Formula & Space group & System & Theory & Result \\
\hline
cubic VCo3S4 & P-43m & in the VCo3Se4 lattice & DFT (LDA) & lowest zone-center optical phonon frequency (negative if imaginary) 130.3 cm⁻¹ \\
rhombohedral ordered In0.6Al0.4P0.4Sb0.6 & R3m & - & DFT-HSE06 & atomic volume 29 Å³/atom \\